Simulation summary

2D Sn2SSe (SnS prototype), top Sn+S, bottom Sn+Se, uniform polarization reversal at fixed lattice | LDA (remark: not checked against measurements) | switching barrier Eb 6.73 meV per 4-atom cell
2D Pb2STe (SnS prototype), top Pb+S, bottom Pb+Te, uniform polarization reversal at fixed lattice | HSE06 on r2SCAN+rVV10 geometries (remark: not checked against measurements; not at this method's own saddle) | switching barrier Eb 43.60 meV per 4-atom cell